[r²SCAN] OsAs4 (space group C2/m): lattice thermal conductivity in its best direction at 300 K by the Boltzmann equation in r2SCAN = 31.09 W/(m K)